Calculated properties

LiOsCl6 (C2/m), neutral Cl-on-Li antisite, 32-atom cell, from the pure elements
functional: DFT-HSE06
remark: doubtful: it includes the strain energy of another functional's geometry
defect formation enthalpy ΔH_f: 5.1 eV

Cd₅Zn₃S₇Te (Cm, #8), neutral oxygen interstitial, 32-atom supercell, referenced to the pure elements
functional: DFT-r2SCAN
defect formation enthalpy ΔH_f: -0.3 eV

HgGaAlS3Se (P1), neutral Ga vacancy, 35-atom cell, from the pure elements
functional: r2SCAN+rVV10
defect formation enthalpy ΔH_f: 4.9 eV

Pb₂CdSe₂Te (Immm, #71), neutral tellurium antisite on the selenium site, 30-atom supercell, referenced to the pure elements
functional: DFT-PBEsol
defect formation enthalpy ΔH_f: 0.4 eV

Lu₅Ge₃O (P6₃/mcm, #193), neutral vacant oxygen site, 36-atom supercell, referenced to the pure elements
functional: DFT-r2SCAN
defect formation enthalpy ΔH_f: 6.1 eV

BaAl₂Se₂Te₂ (Cccm, #66), neutral vacant selenium site, 28-atom supercell, referenced to the pure elements
functional: SG4
defect formation enthalpy ΔH_f: 3.0 eV

Cs2CdNiF6 (Fm-3m), neutral F interstitial, 30-atom cell, from the pure elements
functional: DFT-r2SCAN
remark: not the ground state
defect formation enthalpy ΔH_f: 0.9 eV

SnSi₂Ge₃ (P6₃mc, #186), neutral vacant silicon site (site 2 of 2), 36-atom supercell, referenced to the pure elements
functional: MACE-MPA-0 (machine-learned potential)
defect formation enthalpy ΔH_f: 0.3 eV